## (PH3S)(PH3Se) [P-1]
r2SCAN+D4 results
formation enthalpy: -0.05 eV/atom

## double perovskite Ba2YBiO6 [#225]
r2SCAN+rVV10 results
formation enthalpy: -2.74 eV/atom

## FeNiGe [Cmcm]
r2SCAN results
formation enthalpy: -0.13 eV/atom

## Gd2Rh6B [#123]
r2SCAN results
formation enthalpy: -0.64 eV/atom

## ScBC [#63]
r2SCAN results
formation enthalpy: -0.62 eV/atom

## Cs2PdBr6 [#139]
optB86b-vdW results
formation enthalpy: -1.02 eV/atom

## Cs3Lu2Br9 [P-3m1]
r2SCAN+rVV10 results
formation enthalpy: -2.12 eV/atom

## CoV2O6 [#136]
r2SCAN results
formation enthalpy: -2.18 eV/atom

## YCuGeH [#187]
r2SCAN results
formation enthalpy: -0.60 eV/atom

## K3LiSiO4 [C2]
r2SCAN results
formation enthalpy: -2.29 eV/atom

## LiCoFeO3 [#12]
r2SCAN+U results
formation enthalpy: -1.65 eV/atom

## GdBiCo2O6 [#26]
r2SCAN results
formation enthalpy: -1.88 eV/atom

## GeH4 [#14]
r2SCAN+D4 results
formation enthalpy: 0.10 eV/atom

## Cu2IO6 [#15]
r2SCAN+rVV10 results
formation enthalpy: -0.45 eV/atom

## Pd5Cl14 [#12]
r2SCAN+rVV10 results
formation enthalpy: -0.62 eV/atom

## IrBeAl [#43]
r2SCAN results
formation enthalpy: -0.77 eV/atom

## ZnSiF6 [#148]
PBE results
formation enthalpy: -2.81 eV/atom

## Ta4CoSi [#124]
r2SCAN results
formation enthalpy: -0.41 eV/atom

## CaGa2Se4 [I-4]
rev-vdW-DF2 results
formation enthalpy: -0.95 eV/atom

## KFeF3 [#166]
r2SCAN results
formation enthalpy: -2.68 eV/atom

## Ca4InBr2Cl [#139]
r2SCAN+rVV10 results
formation enthalpy: -1.43 eV/atom

## LiV4O5 [#6]
r2SCAN+U results
formation enthalpy: -2.25 eV/atom

## CuCr2O4 [I41/amd]
r2SCAN+rVV10 results
formation enthalpy: -2.00 eV/atom
expt.: formation enthalpy -1293 kJ/mol (298 K)

## Cs2MgTeS [#46]
HSEsol results
formation enthalpy: -1.31 eV/atom